| compound | space group | case | theory | remark | result |
|---|---|---|---|---|---|
| Sc₃CoRuNi | I4/mmm, No. 139 | - | DFT-PBEsol | - | average volume per atom 15 Å³/atom |
| NbWRuNi | P1̄, No. 2 | - | DFT (r2SCAN) | - | cell parameter a 3.796 Å; b 3.853 Å; unit cell dimension c 3.922 Å; ρ 12.64 g/cc; nearest-neighbor distance averaged over all atoms 2.704 Å; average distance between W and its 12 nearest neighbours 2.728 Å |
| KLuSe₂ | P3̄m1, No. 164 | - | PET-MAD-S 1.6 (machine-learned potential) | - | average volume per atom 28 Å³/atom |
| WTiZr₂S₈ | C2/m, No. 12 | - | PET-MAD-S 1.6 (machine-learned potential) | - | GH 30.47 GPa; Young's modulus E in the Hill approximation 75.52 GPa; highest Gamma-point phonon wavenumber of the calculated cell 376.6 cm⁻¹; Poisson's ratio (Hill) 0.239; polycrystalline longitudinal sound velocity 4.507 km/s; polycrystalline shear wave velocity 2.638 km/s |
| Fr₂Ag₃Au₃S₄ | P1̄, No. 2 | - | DFT (r2SCAN) | - | directionally averaged hole effective mass (harmonic mean) 0.561 mₑ; GH 6.30 GPa; Young's modulus E in the Hill approximation 16.10 GPa; highest Gamma-point phonon wavenumber of the calculated cell 345.7 cm⁻¹; Poisson's ratio (Hill) 0.278; polycrystalline longitudinal sound velocity 1.768 km/s |
| Sn₃Ge₄C | P3m1, No. 156 | pressure: 6 GPa | DFT (r2SCAN) | without LO-TO splitting | top zone-centre optical mode 611 cm⁻¹ |
| Y₂AsBi | P4/nmm, No. 129 | - | hybrid DFT (HSE06) | - | DOS near EF (about ±0.2 eV) 0.124 states/eV per atom |
| NaCuAl₂O₄ | R3̄m, No. 166 | m/n superlattice, m = 1, n = 1 | GAM | - | average ε∞ 3.761; energy at which optical absorption first reaches 10 per micrometre 3.194 eV; reflectance at 589 nm 12.78 %; refractive index n (λ = 589 nm) 2.112; extinction coefficient at 589 nm 0.029; refractive index n (λ = 193 nm) 1.860 |